Simulation summary

According to DSH, a tungsten atom occupying a tantalum lattice site in Na2LiTaS4 (P-42m, #111) (sublattice concentration 1/4) (remark: doubtful) has a calculated largest spacing between adjacent energy levels near the Fermi level of 3.393 eV.